Within rev-vdW-DF2, ordered MgMnSi0.75Ge0.25 (I4mm) (+1% [110] uniaxial strain) (remark: not the ground state; doubtful: the result may owe much to the strain of another method's geometry) is found to have a net magnetic moment μ of 0.67 Bohr magnetons per atom.
Within PBEsol+U, InFeB2O6 (R-3) (remark: not the ground state) is found to have a net magnetic moment μ of 0.50 Bohr magnetons per atom.
Hg2MnZnS2Se2 (P1) (+3% biaxial strain in the (001) plane) was studied in PBEsol+U, where its net magnetic moment μ equals 0.00 Bohr magnetons per atom.
Within DFT-PBEsol, B2 CoFe (-2.4% (110) biaxial strain) is found to have a net magnetic moment μ of 2.22 Bohr magnetons per atom. When unstrained CoFe (CsCl type (B2), Pm-3m) is measured, the saturation moment per atom is 2.35 μB (atomically ordered).
Within PBEsol+SOC, Cu2AgNi3O6 (C2/m) is found to have a net magnetic moment μ of 0.22 Bohr magnetons per atom.
Within hybrid DFT (HSE06), NbVCN (P-6m2) is found to have a net magnetic moment μ of 0.31 Bohr magnetons per atom.
Within TM, LaCoPtAs2 (I-4m2) is found to have a net magnetic moment μ of 0.30 Bohr magnetons per atom.
Ti5MoN6 (P-62m) was studied in PBEsol+SOC, where its net magnetic moment μ equals 0.18 Bohr magnetons per atom.
NaCrTiS4 (Cm) (at 2.5 GPa) was studied in DFT-PBEsol, where its net magnetic moment μ equals 0.43 Bohr magnetons per atom.
Within HISS, K2NiF4-type Rb2MnF4 is found to have a net magnetic moment μ of 0.00 Bohr magnetons per atom.
Within HISS, CoNi3 (R-3m) (+1.6% biaxial strain in the (0001) plane) (remark: doubtful: it relaxed to a cell whose proportions differ from the given one's by over 8%) is found to have a net magnetic moment μ of 1.20 Bohr magnetons per atom. As measured, unstrained Co0.25Ni0.75 (alloy, fcc, Fm-3m) has a saturation moment per atom of 0.876 μB (298 K).
Pt4NiAu (P4/mmm) was studied in LDA (VWN), where its net magnetic moment μ equals 0.14 Bohr magnetons per atom.
Within DFT (LDA), YBaCuFeO5 (P4mm) (remark: not the ground state) is found to have a net magnetic moment μ of 0.49 Bohr magnetons per atom.
MnF3 (Pm-3m) was studied in DFT (LDA), where its net magnetic moment μ equals 1.00 Bohr magnetons per atom.
FePtO3 (R-3) was studied in hybrid DFT (HSE06) (remark: not the ground state), where its net magnetic moment μ equals 0.00 Bohr magnetons per atom.
ordered Hf0.5Ti0.5Fe5 (C2/m) was studied in DFT-PBEsol (remark: doubtful: it relaxed to a cell whose proportions differ from the given one's by over 8%), where its net magnetic moment μ equals 1.59 Bohr magnetons per atom.